Computed values

| crystal | symmetry | case | theory | remark | energy of substitution [eV] |
|---|---|---|---|---|---|
| V5RuGa2 | P-4m2 | Fe substituting for V (site 1 of 2), 1 in 20 | PET-OMat-S (machine-learned potential) | - | 0.44 |
| Co₅RuTa₂ | #65 | substitutional Nb impurity at the Ta site (Nb_Ta), 1 in every 8 substituted | OFR2 | doubtful: it includes the strain energy of another functional's geometry | 0.23 |
| Ir3Te8 | R-3 | Se substituting for Te (4-fold site), 1 in 32 | r2SCAN+SOC | doubtful: it includes the strain energy of another functional's geometry | 0.21 |
| HfSb₂ | #140 | substitutional Ti impurity at the Hf site (Ti_Hf), 1 in every 8 substituted | r2SCAN | - | 0.17 |
| Ir₃V | #221 | substitutional Pt impurity at the vanadium site (Pt_V), 1 in every 8 substituted | HSE06 | - | 3.05 |
| HgAg₂GeS₄ | #121 | substitutional Se impurity at the S site (Se_S), 1 in every 16 substituted | r2SCAN | - | 0.14 |
| InSb2O4Br | P4/mmm | Se substituting for Br, 1 in 4 | r2SCAN | - | 2.20 |
| CeMnNi4 | F-43m | Er substituting for Ce, 1 in 4 | TM | doubtful: it includes the strain energy of another functional's geometry | -0.13 |
| NiAs-type SnAu | - | substitutional Cr impurity at the Au site (Cr_Au), 1 in every 16 substituted | optB88-vdW | doubtful: it includes the strain energy of another functional's geometry | 1.06 |
| Ba2SiS4 | Ama2 | Ge substituting for Si, 1 in 4 | r2SCAN | - | 1.13 |
| gamma-Ni₂SiO₄ | - | substitutional Se impurity at the Ni site (Se_Ni), 1 in every 8 substituted | HSE06 | - | 6.38 |
| InAuHf | #187 | substitutional Al impurity at the In site (Al_In), 1 in every 12 substituted | r2SCAN | - | -0.69 |
| Pd₃Se₄ | #2 | substitutional I impurity at the Se site (I_Se) (5-fold site), 1 in every 20 substituted | HSE06 | doubtful: it includes the strain energy of another functional's geometry | 0.65 |
| ZnLa₂Ge | #225 | substitutional K impurity at the La site (K_La), 1 in every 16 substituted | HSE06 | - | 1.57 |
| Ga₅InPAs₅ | #3 | substitutional Fe impurity at the Ga site (Fe_Ga) (site 2 of 3), 1 in every 10 substituted | PBEsol | doubtful | 1.74 |
| V₅BGe₃ | #193 | substitutional Al impurity at the B site (Al_B), 1 in every 4 substituted | r2SCAN | - | 2.20 |
| Al₂In₂N₃Sb | #6 | substitutional Si impurity at the N site (Si_N) (site 3 of 6), 1 in every 12 substituted | HSE06 | doubtful: it includes the strain energy of another functional's geometry | 2.94 |
| 4H-SnS₂ | #186 | substitutional Li impurity at the Sn site (Li_Sn), 1 in every 8 substituted | rVV10 | - | 1.97 |
| Ni₃TiSi₈ | #166 | substitutional Co impurity at the Ni site (Co_Ni) (site 2 of 2), 1 in every 12 substituted | SevenNet-0 (machine-learned potential) | - | -0.45 |
| LiRb₂AsO₄ | #36 | substitutional N impurity at the O site (N_O) (site 3 of 3), 1 in every 24 substituted | r2SCAN | doubtful: the cell isn't fully relaxed | 4.95 |
| D022 TaAl3 | I4/mmm | Zn substituting for Ta, 1 in 9 | r2SCAN-L | doubtful: it includes the strain energy of another functional's geometry | 2.39 |
| ilmenite-type NbLiO₃ | - | substitutional Ta impurity at the Li site (Ta_Li), 1 in every 8 substituted | PBEsol | - | 2.14 |
| Y₄SiSb₂ | #122 | substitutional Lu impurity at the Y site (Lu_Y), 1 in every 16 substituted | PBEsol | - | 0.29 |
| NbRh | P2/m | Pt substituting for Rh (site 2 of 2), 1 in 12 | PET-MAD-S 1.6 (machine-learned potential) | - | -0.52 |
| B3 BeTe | - | substitutional P impurity at the Te site (P_Te), 1 in every 27 substituted | vdW-DF-cx | doubtful: it includes the strain energy of another functional's geometry | 0.89 |
| AlTi₃C | #221 | substitutional Zr impurity at the Ti site (Zr_Ti), 1 in every 24 substituted | HSE06 | - | 0.46 |
| ZrMo2O8 | C2/c | W substituting for Mo, 1 in 8 | HSE06 | doubtful: the cell isn't fully relaxed | -0.73 |
| Sr2CaNAs | Imma | Bi substituting for As, 1 in 8 | optPBE-vdW | doubtful: it includes the strain energy of another functional's geometry | 0.38 |
| Au₃V | #59 | substitutional W impurity at the vanadium site (W_V), 1 in every 8 substituted | r2SCAN | doubtful: it includes the strain energy of another functional's geometry | 2.27 |
| RhIr₄Y₂B₄ | #69 | substitutional Pd impurity at the Ir site (Pd_Ir) (site 1 of 2), 1 in every 12 substituted | r2SCAN | - | 0.86 |
| Ca₂TeF₂ | #139 | substitutional Na impurity at the Ca site (Na_Ca), 1 in every 10 substituted | WC | - | 2.18 |
| post-perovskite MgGeO₃ | - | substitutional Ti impurity at the Mg site (Ti_Mg), 1 in every 6 substituted | PBEsol | - | 1.62 |